rev-vdW-DF2 run on the reaction Ru(cymene)(tmm)* → Ru(cyclo[C(C(CH3)2)CHCHC(CH3)CHCH])(tmm)* + H* on Ru(0001) precovered with 10.1 H per nm², 1.59 nm² cell, cymene: p-cymene, tmm: trimethylenemethane (remark: this method missed its lab check on clean surfaces' barriers; the search may have missed a lower arrangement of the layer) finished: activation barrier from the adsorbed reactant = 0.19 eV, energy of the transition state less that on the clean surface, both relative to the gas = 0.44 eV